DFT results

Q: What does DFT (r2SCAN) give for Ra<sub>3</sub>TiO<sub>5</sub> (I4/mcm)?
A: The mean Bader effective charge Q<sub>B</sub> of Ra is 1.59 e, the mean Bader effective charge Q<sub>B</sub> of Ti is 2.13 e and the mean Bader effective charge Q<sub>B</sub> of O is -1.38 e.

Q: What does DFT (r2SCAN) give for CaAlAs (Cmcm)?
A: The mean Bader effective charge Q<sub>B</sub> of Ca is 1.41 e, the mean Bader effective charge Q<sub>B</sub> of Al is 0.66 e and the mean Bader effective charge Q<sub>B</sub> of As is -2.07 e.

Q: What does DFT (r2SCAN) give for Zr3RhIrIn3 (P-6)?
A: The mean Bader effective charge Q<sub>B</sub> of Zr is 1.56 e, the mean Bader effective charge Q<sub>B</sub> of Rh is -1.61 e, the mean Bader effective charge Q<sub>B</sub> of Ir is -1.93 e and the mean Bader effective charge Q<sub>B</sub> of In is -0.38 e.

Q: What does r²SCAN+rVV10 give for AlH<sub>2</sub>Cl<sub>3</sub> (Cmcm)?
A: The mean Bader effective charge Q<sub>B</sub> of Al is 2.47 e, the mean Bader effective charge Q<sub>B</sub> of H is 0.00 e and the mean Bader effective charge Q<sub>B</sub> of Cl is -0.82 e.

Task: estimate the DFT (r2SCAN) result for α-Nb<sub>2</sub>C (Pnma).
Answer: mean Bader effective charge Q<sub>B</sub> of Nb 0.96 e and mean Bader effective charge Q<sub>B</sub> of C -1.92 e

Q: What does DFT (r2SCAN) give for IrCuAg (P4/nmm)?
A: The mean Bader effective charge Q<sub>B</sub> of Ir is -0.16 e, the mean Bader effective charge Q<sub>B</sub> of Cu is 0.20 e and the mean Bader effective charge Q<sub>B</sub> of Ag is -0.05 e.

Task: estimate the r²SCAN+rVV10 result for C<sub>4</sub>H<sub>6</sub>N<sub>6</sub>O<sub>6</sub> (P-1).
Answer: mean Bader effective charge Q<sub>B</sub> of C 0.75 e, mean Bader effective charge Q<sub>B</sub> of H 0.61 e, mean Bader effective charge Q<sub>B</sub> of O -0.74 e and mean Bader effective charge Q<sub>B</sub> of N -0.38 e

Q: What does DFT (r2SCAN) give for MnGaGe (I4/mmm)?
A: The mean Bader effective charge Q<sub>B</sub> of Mn is 0.41 e, the mean Bader effective charge Q<sub>B</sub> of Ga is 0.12 e and the mean Bader effective charge Q<sub>B</sub> of Ge is -0.53 e.

Task: estimate the r²SCAN+rVV10 result for TlCd<sub>2</sub>InCl<sub>6</sub> (C2/c).
Answer: mean Bader effective charge Q<sub>B</sub> of Tl 0.76 e, mean Bader effective charge Q<sub>B</sub> of Cd 1.21 e, mean Bader effective charge Q<sub>B</sub> of In 0.80 e and mean Bader effective charge Q<sub>B</sub> of Cl -0.66 e

Task: estimate the DFT (r2SCAN) result for Au<sub>7</sub>Zn<sub>2</sub>Ga<sub>2</sub> (Imm2).
Answer: mean Bader effective charge Q<sub>B</sub> of Au -0.39 e, mean Bader effective charge Q<sub>B</sub> of Zn 0.64 e and mean Bader effective charge Q<sub>B</sub> of Ga 0.71 e

Task: estimate the DFT (r2SCAN) result for Y<sub>3</sub>IrB<sub>7</sub> (Cmcm).
Answer: mean Bader effective charge Q<sub>B</sub> of Y 1.62 e, mean Bader effective charge Q<sub>B</sub> of Ir -0.42 e and mean Bader effective charge Q<sub>B</sub> of B -0.63 e

Q: What does DFT (r2SCAN) give for ThZrGe<sub>2</sub>O<sub>8</sub> (I-4m2)?
A: The mean Bader effective charge Q<sub>B</sub> of Th is 2.88 e, the mean Bader effective charge Q<sub>B</sub> of Zr is 2.77 e, the mean Bader effective charge Q<sub>B</sub> of Ge is 2.46 e and the mean Bader effective charge Q<sub>B</sub> of O is -1.32 e.

Task: estimate the DFT (r2SCAN) result for Ni12Ge3Sb (P4/mmm).
Answer: mean Bader effective charge Q<sub>B</sub> of Ni -0.08 e, mean Bader effective charge Q<sub>B</sub> of Ge 0.21 e and mean Bader effective charge Q<sub>B</sub> of Sb 0.39 e

Q: What does DFT (r2SCAN) give for Ca<sub>2</sub>YNi<sub>6</sub>Zn<sub>9</sub> (P6/mmm)?
A: The mean Bader effective charge Q<sub>B</sub> of Ca is 1.39 e, the mean Bader effective charge Q<sub>B</sub> of Y is 1.64 e, the mean Bader effective charge Q<sub>B</sub> of Ni is -0.57 e and the mean Bader effective charge Q<sub>B</sub> of Zn is -0.11 e.

Q: What does DFT (r2SCAN) give for Hf<sub>3</sub>V<sub>4</sub>P<sub>4</sub> (Immm)?
A: The mean Bader effective charge Q<sub>B</sub> of Hf is 1.50 e, the mean Bader effective charge Q<sub>B</sub> of V is 0.73 e and the mean Bader effective charge Q<sub>B</sub> of P is -1.85 e.

Q: What does DFT (r2SCAN) give for NdNiGe<sub>3</sub> (Cmmm)?
A: The mean Bader effective charge Q<sub>B</sub> of Nd is 1.50 e, the mean Bader effective charge Q<sub>B</sub> of Ni is -0.47 e and the mean Bader effective charge Q<sub>B</sub> of Ge is -0.34 e.

Q: What does DFT (r2SCAN) give for ScCu4Zn2Al (R-3m)?
A: The mean Bader effective charge Q<sub>B</sub> of Sc is 1.54 e, the mean Bader effective charge Q<sub>B</sub> of Cu is -0.73 e, the mean Bader effective charge Q<sub>B</sub> of Zn is -0.05 e and the mean Bader effective charge Q<sub>B</sub> of Al is 1.50 e.

Task: estimate the DFT (r2SCAN) result for Ba<sub>3</sub>PdAg<sub>2</sub> (Pnma).
Answer: mean Bader effective charge Q<sub>B</sub> of Ba 1.11 e, mean Bader effective charge Q<sub>B</sub> of Pd -1.12 e and mean Bader effective charge Q<sub>B</sub> of Ag -1.10 e

Q: What does DFT (r2SCAN) give for Pd<sub>3</sub>Cu<sub>2</sub>Au<sub>4</sub> (C2/m)?
A: The mean Bader effective charge Q<sub>B</sub> of Pd is -0.02 e, the mean Bader effective charge Q<sub>B</sub> of Cu is 0.36 e and the mean Bader effective charge Q<sub>B</sub> of Au is -0.17 e.

Task: estimate the r²SCAN+rVV10 result for NH<sub>4</sub>CdCl<sub>3</sub> (Pnma).
Answer: mean Bader effective charge Q<sub>B</sub> of N -1.15 e, mean Bader effective charge Q<sub>B</sub> of H 0.49 e, mean Bader effective charge Q<sub>B</sub> of Cd 1.22 e and mean Bader effective charge Q<sub>B</sub> of Cl -0.68 e

Q: What does DFT (r2SCAN) give for YAgAu<sub>6</sub> (C2/m)?
A: The mean Bader effective charge Q<sub>B</sub> of Y is 1.86 e, the mean Bader effective charge Q<sub>B</sub> of Ag is 0.28 e and the mean Bader effective charge Q<sub>B</sub> of Au is -0.36 e.

Task: estimate the DFT (r2SCAN) result for Pt<sub>8</sub>Te (I4/mmm).
Answer: mean Bader effective charge Q<sub>B</sub> of Pt -0.11 e and mean Bader effective charge Q<sub>B</sub> of Te 0.87 e

Q: What does r²SCAN+rVV10 give for C<sub>17</sub>H<sub>14</sub>O (P-1)?
A: The mean Bader effective charge Q<sub>B</sub> of C is 0.03 e, the mean Bader effective charge Q<sub>B</sub> of H is 0.05 e and the mean Bader effective charge Q<sub>B</sub> of O is -1.18 e.

Task: estimate the DFT (r2SCAN) result for Sr<sub>2</sub>AuSn<sub>6</sub> (Amm2).
Answer: mean Bader effective charge Q<sub>B</sub> of Sr 1.38 e, mean Bader effective charge Q<sub>B</sub> of Au -1.14 e and mean Bader effective charge Q<sub>B</sub> of Sn -0.27 e

Task: estimate the r²SCAN+rVV10 result for C<sub>21</sub>H<sub>10</sub>BrClMnNO<sub>4</sub> (P-1).
Answer: mean Bader effective charge Q<sub>B</sub> of Cl -0.24 e

Q: What does DFT (r2SCAN) give for SrPdCu<sub>2</sub> (Pmmn)?
A: The mean Bader effective charge Q<sub>B</sub> of Sr is 1.37 e, the mean Bader effective charge Q<sub>B</sub> of Pd is -0.90 e and the mean Bader effective charge Q<sub>B</sub> of Cu is -0.24 e.

Q: What does r²SCAN+rVV10 give for Tm<sub>2</sub>(C<sub>2</sub>O<sub>4</sub>)<sub>3</sub>·6H<sub>2</sub>O (P-1)?
A: The mean Bader effective charge Q<sub>B</sub> of Tm is 2.31 e, the mean Bader effective charge Q<sub>B</sub> of H is 0.63 e, the mean Bader effective charge Q<sub>B</sub> of C is 1.76 e and the mean Bader effective charge Q<sub>B</sub> of O is -1.27 e.

Task: estimate the DFT (r2SCAN) result for ZrMnNiSi<sub>2</sub> (I-4m2).
Answer: mean Bader effective charge Q<sub>B</sub> of Zr 1.62 e, mean Bader effective charge Q<sub>B</sub> of Mn 0.25 e, mean Bader effective charge Q<sub>B</sub> of Ni -0.53 e and mean Bader effective charge Q<sub>B</sub> of Si -0.67 e

Q: What does DFT (r2SCAN) give for TaH (Cccm)?
A: The mean Bader effective charge Q<sub>B</sub> of Ta is 0.74 e and the mean Bader effective charge Q<sub>B</sub> of H is -0.74 e.

Task: estimate the DFT (r2SCAN) result for LaNiSb (P6<sub>3</sub>/mmc).
Answer: mean Bader effective charge Q<sub>B</sub> of La 1.54 e, mean Bader effective charge Q<sub>B</sub> of Ni -0.55 e and mean Bader effective charge Q<sub>B</sub> of Sb -1.00 e

Task: estimate the r²SCAN+rVV10 result for NH<sub>4</sub>SmHP<sub>3</sub>O<sub>10</sub> (P-1).
Answer: mean Bader effective charge Q<sub>B</sub> of N -1.16 e, mean Bader effective charge Q<sub>B</sub> of H 0.54 e, mean Bader effective charge Q<sub>B</sub> of Sm 2.35 e, mean Bader effective charge Q<sub>B</sub> of P 3.87 e and mean Bader effective charge Q<sub>B</sub> of O -1.55 e

Task: estimate the DFT (r2SCAN) result for Ca4MnTa3N8 (R-3m).
Answer: mean Bader effective charge Q<sub>B</sub> of Ca 1.40 e, mean Bader effective charge Q<sub>B</sub> of Mn 1.39 e, mean Bader effective charge Q<sub>B</sub> of Ta 2.46 e and mean Bader effective charge Q<sub>B</sub> of N -1.80 e